Calculations on CsScP2S7 (C2) with r2SCAN+rVV10 yield a ΔEf of -1.02 eV atom⁻¹.

Calculations on manganese iron cobalt phosphide (MnFeCo2P2) (Pmc21) with r²SCAN yield a ΔEf of -0.48 eV atom⁻¹.

With r²SCAN, we obtain for NaRuO(AsO4) (C2/c) a ΔEf of -1.47 eV atom⁻¹.

Calculations on La8RhIn2 intermetallic (C2/m) with r²SCAN yield a ΔEf of -0.43 eV atom⁻¹.

Calculations on iron cobalt boride (Fe2CoB2) (P4/mbm) with r²SCAN yield a ΔEf of -0.23 eV atom⁻¹.

Calculations on C11H4Cl2F3N5O3S4 (P-1) with r2SCAN+rVV10 yield a ΔEf of -0.33 eV atom⁻¹.

With r2SCAN+U, we obtain for magnesium chromium tungsten oxide (Mg2CrWO6) (P1) a ΔEf of -2.54 eV atom⁻¹.

Calculations on zirconium tantalum aluminum carbide (ZrTa2AlC2) (P63/mmc) with r²SCAN yield a ΔEf of -0.74 eV atom⁻¹.